First-principles data

When the (112̄0) surface of AgGaNBr (R3m, #160) (film 10.0 angstroms in thickness) is calculated with r²SCAN+D3(BJ)-ATM+SOC, the electron affinity (EA) is 5.48 eV.

When the (110) surface of tantala (Cmmm, #65) (film 11.1 angstroms in thickness) is calculated with HSE06@PBE, the electron affinity (EA) is 3.49 eV. In the lab, Ta2O5 (phase not stated) shows an electron affinity of 3.3 eV.